DFT results

The recoil ejection of GeCl from the surface of initially bare Ge(100), with buckled dimers (p(2×2)), then modified (added Cl: 3.1 per nm²) (kick along the outward normal to the group GeCl as a whole, which has 3 Ge-Ge bonds to the surface and whose Ge lies 2.03 Å below the highest atom, 1.28 nm² cell at 0 K, one trajectory after a recoil of 6.1 eV) was studied in r2SCAN molecular dynamics, where its rise of the GeCl (at 185.32 fs) equals 3.52 Å and its rise of the GeCl (at 238.91 fs) equals 4.04 Å.